First-principles data

We ran HSE on Ni on Zn's site in ZnTe [F-43m] (in its lowest form at each charge) (remark: not checked against measurements) and found that its change in defect formation energy at -1.5% volumetric strain under hydrostatic deformation, charge state 0 is -16 meV, its change in defect formation energy at +1.5% volumetric strain under hydrostatic deformation, charge state 0 is 16 meV, its formation energy relative to the unstrained crystal at -2% biaxial strain in the (001) plane, most stable orientation, defect charge 0 is -36 meV, its formation energy relative to the unstrained crystal at +2% biaxial strain in the (001) plane, most stable orientation, defect charge 0 is -6 meV, its ΔE_form (-1% strain, uniaxial stress ∥ [110], q = 0, most stable orientation) is -14 meV and its ΔE_form (+1% strain, uniaxial stress ∥ [110], q = 0, most stable orientation) is -14 meV.
When a substitutional Pt atom complexed with H in an interstitial position (Pt_Si–Hᵢ) in Si-I (minimum-energy configuration at every charge state) is calculated with HSE, the ΔEf (q = +1, EF = E_VBM) at a hydrostatic volume change ΔV/V0 = -1.5% is 9 meV, the ΔEf (q = +1, EF = E_VBM) at a hydrostatic volume change ΔV/V0 = +1.5% is -9 meV, the strain-induced change in formation energy of the defect in charge state +1 with the Fermi level at the valence band maximum, most favourable orientation, (001) biaxial strain of -2% is -38 meV, the strain-induced change in formation energy of the defect in charge state +1 with the Fermi level at the valence band maximum, most favourable orientation, (001) biaxial strain of +2% is -20 meV, the ΔE_form (-1% strain, uniaxial stress ∥ [110], q = +1, EF at VBM, most stable orientation) is 38 meV and the ΔE_form (+1% strain, uniaxial stress ∥ [110], q = +1, EF at VBM, most stable orientation) is -74 meV.